Calculated properties

crystal & space group & system & theory & remark & result \\
\hline
SiHCl₃* dissociation into SiCl₃* and H* on Si-terminated NbSi₂(101̄2) with 16.3 preadsorbed F atoms per nm² & - & lateral cell area: 1.53 nm² & optB88-vdW//rev-vdW-DF2 & the same calculation in rev-vdW-DF2 missed its lab check on clean surfaces' barriers; the surface itself rearranges; the layer has a lower arrangement that the search missed; the barrier may be too high, as the path starts above the reactants' lowest state; the layer rearranges into a higher form than its reference, and a lower one may exist; may include a further rebuilding of the surface & activation barrier from the adsorbed reactant 3.57 eV \\
hydroxylated monoclinic ZrO2(-111), with 4.5 bridging OH per nm² & - & surface Zr atom (bonded to 6 O, and to Cl of the adsorbate; 1.6 Å below the adsorbate-free surface's top heavy atom; one of 2 alike) beside intact adsorbed Cl2, coverage 0.75 per nm² & r2SCAN+rVV10 & at best metastable, as a reacted form is lower; a bond of the surface opens & shortest bond length Zr-O 2.03 Å; longest bond length Zr-O 2.33 Å; bond length Zr-Cl (to the adsorbate) 2.90 Å \\
Si & Fd3̄m, No. 227 & Si interstitial at the perfect 60° dislocation, Burgers vector 1/2⟨110⟩, line along ⟨110⟩, glide plane (111), core structure: glide set, with a 5/7 ring and its core atoms paired along the line, one defect per 15.4 Å of line & HSE06 on r2SCAN geometries & the same calculation in r2SCAN missed its lab check & binding energy to the dislocation (positive if they attract, Fermi level at mid-gap, charge 0 at the core and +2 in the bulk) 2.12 eV; binding energy to the dislocation (positive if they attract, charge 0) 2.42 eV \\
amorphous Ga2O3 & - & Ga atom (bonded to 4 O at 1.82 to 1.87 Å), defect-free, quenched sample 7 & HSE06 on r2SCAN geometries & such values missed their lab check; a learned potential made the glass & quadrupole coupling C_Q of ⁷¹Ga -14.9 MHz \\
Mo & Im3̄m, No. 229 & Al_Mo–P_Mo defect pair, 108-site supercell, r = 5.22 Å, lattice-site spacing 5.23 Å, no neighbours of the host in common & RPBE on rescaled r2SCAN geometries & the same calculation in r2SCAN missed its lab check on indium's pairs in Cu and Ag; may not be converged with the k-mesh & binding energy (positive if they attract) 0.023 eV \\
O vacancy with added N near the amorphous ZrO₂/amorphous Al₂O₃ interface & - & distance from interface 1 into the amorphous Al₂O₃: 0.1 Å & HSE & one site in one model; this method missed its lab check & isotropic N-14 hyperfine coupling of the atom with the most spin (charge state +3) 25.0 MHz \\
gaseous SiEt3 & - & name: triethylsilicon & binary-encounter-Bethe (BEB) theory on Hartree-Fock orbitals with an ωB97M-V threshold & this method missed its lab check & peak total electron-impact ionization cross section 20.2 Å² \\
OH-terminated amorphous HfO₂ (6.7 OH nm⁻²) & - & surface Hf atom (bonded to 6 O, and to F of the adsorbate; 3.1 Å below the adsorbate-free surface's top heavy atom) beside intact adsorbed CF2, adsorption density 0.84 nm⁻² & r2SCAN on r2SCAN+rVV10 geometries & one small patch, and a learned potential made the glass; partly dissociated, with a bond stretched by over 18%; at best metastable, as a reacted form is lower; a bond of the surface opens & Bader charge of Hf (ground state) 2.65 e; Bader charge of Hf (with the core hole, counting its charge) 2.80 e \\
transition state for P diffusion into Al-terminated Al₃Ti(110) & - & 1.4 P/nm², most stable subsurface site at depth ≤ 2.15 Å ↔ most stable site at depth 2.15–5 Å & rev-vdW-DF2 & the saddle leads to a state with a displaced host atom & vibrational frequency of P in the fixed host (lower of two modes across the path) 279 cm⁻¹; vibrational frequency of P in the fixed host (higher of two modes across the path) 328 cm⁻¹ \\
HCHO on chd-precovered Ru(0001) (1.9 chd/nm²) & - & 1.59 nm² cell, chd: 1,3-cyclohexadiene & rev-vdW-DF2 & this method missed its lab check on clean surfaces; the clean surface's cell may differ in width & change in adsorption energy from the clean surface (positive if weaker) -0.04 eV \\
InGaZnO₄ (amorphous, quench rate = 3 K/ps) & - & O atom (bonded to 2 In, 1 Ga and 1 Zn; 2.67 Å from the defect) at an O vacancy with one H 2.3 Å away (charge -1; as H on metal; the missing O was bonded to 2 In and 1 Ga; the metals nearest to the vacant site are Ga at 1.4 Å, In at 1.8 Å, In at 2.2 Å, Ga at 3.3 Å and Zn at 3.5 Å) & LAK on r2SCAN geometries & such values missed their lab check; a learned potential made the glass; metals trap two of the electrons, and in HSE06 such forms are almost never as stable as charge +1 & quadrupole coupling C_Q of ¹⁷O -3.28 MHz \\
amorphous In-Ga-Zn oxide (In:Ga:Zn = 1:4:1) & - & O atom (neighbours Ga at 1.87 Å (which has 4 O), Zn at 1.93 Å (4 O), In at 2.23 Å (6 O); 1.43 Å from the defect) at an O vacancy (charge +2; the missing O was bonded to 2 Ga and 1 Zn; nearest metals Zn at 2.0 Å, Ga at 2.3 Å, Ga at 2.6 Å, In at 3.0 Å and Ga at 3.7 Å), 1 eV broadening, energy scale calibrated to ZnO's measured peak & r2SCAN with half a core hole & not checked against measurements; a learned potential made the glass; includes a lasting rearrangement of the glass & peak cross-section of the O K-edge absorption (1st of 3 peaks) 1.31 Mb; peak cross-section of the O K-edge absorption (2nd of 3 peaks) 1.20 Mb; peak cross-section of the O K-edge absorption (3rd of 3 peaks) 0.43 Mb \\
amorphous SiO₂ surface with 1.4 free OH/nm² & - & etch step (*O)SiF3 + HCl(g) → *OH + SiClF3(g) (HCl breaking the last Si-O back bond; once the site has reacted with 2 HF), surface Si with pre-reaction bonds to F of 1.56, 1.57 and 1.58 Å and to O of 1.59 Å, of which the 1.59 Å one breaks, lateral cell area 1.45 nm² & HSE06-D3(BJ)//r2SCAN+rVV10 with a ωB97M-V cluster correction & r2SCAN+rVV10 missed its lab check on barriers; one patch of a glass that a learned potential made; one site of one small amorphous model; the surface is metastable, as it has a lower form & activation barrier (from the adsorbed state) 1.39 eV; transition-state energy (relative to the separated reactants) 1.01 eV; reverse barrier (from the adsorbed products) 0.91 eV; overall barrier (largest rise from any state to a later one, desorption included) 1.39 eV \\
reaction Rh(hfac)(CO)2* → Rh(CF3C(O)CC(CF3)O)(CO)2* + H* on Rh(211) precovered with 10.1 H per nm² & - & 1.78 nm² cell, hfac: hexafluoroacetylacetonate & r2SCAN+rVV10//rev-vdW-DF2 & the same calculation in rev-vdW-DF2 missed its lab check on clean surfaces' barriers; the barrier may be far too high, as the path may not begin at the reactant's lowest pose; the slab's lower magnetic state isn't used & activation barrier from the adsorbed reactant 1.48 eV; energy of the transition state relative to the gas-phase reactant -2.39 eV \\
the product complex of the gas-phase abstraction Mo(PhMe)2 + OH → Mo(cyclo[C(CH2)CHCHCHCHCH])(PhMe) + H2O & - & doublet & ωB97M-V//ωB97X-D3(BJ) & not checked against measurements & enthalpy at 298 K relative to the separated reactants -156.7 kJ/mol \\
the first transition state in the aqueous cleavage of the Si-N bond of SiF3-NHSi(NH2)3 (a cluster model of silicon nitride) by water (helped by H3PO4) & - & 3 further explicit waters, etchant at 1 mol/L, associative path; at this point: Si-O forms & ωB97M-V/SMD//B3LYP-D4 & - & Si-N Wiberg bond order (bond to the leaving group) 0.83; intrinsic atomic orbital charge on the central Si 2.07 e; intrinsic atomic orbital charge on the leaving N -1.21 e; Si-O Wiberg bond order (forming bond) 0.04 \\